First-principles data

compound	symmetry	system	method	remark	result	expt.
W3MoO12	I4mm	at 3 GPa	RPBE	doubtful: the gap is so narrow that the bands may be inverted	hole mass (harmonic mean over directions) 1.638 m_e	-
periclase (magnesium oxide)	-	+3% uniaxial strain along [111], other dimensions held	PBEsol+D3(BJ)	-	hole mass (harmonic mean over directions) 0.836 m_e; energy relative to the unstrained cell 9.109 meV/atom; uniaxial stress, positive in tension 10.34 GPa	-
h-boron nitride	-	+2.4% uniaxial strain along [11-20]	rev-vdW-DF2	doubtful	hole mass (harmonic mean over directions) 1.012 m_e	-
titanium dioxide(B)	-	-0.75% uniaxial strain along [010]	vdW-DF-cx	doubtful	hole mass (harmonic mean over directions) 3.876 m_e	unstrained TiO2 (anatase, I41/amd): hole mass 0.8 m_e